A surface O atom (bonded to Si, and to C of the adsorbate; 0.4 Å below the adsorbate-free surface's top heavy atom) beside reacted CF2 (inserted into a surface Si-O bond) on amorphous SiO₂ with a surface OH density of 4.1 nm⁻² (0.69 nm⁻² coverage) was studied in r2SCAN+rVV10 (remark: one small patch, and a learned potential made the glass; the surface is metastable, as it has a lower form; other products may be lower), where its O–Si bond length equals 1.63 Å and its O–C bond length to the adsorbate equals 1.38 Å.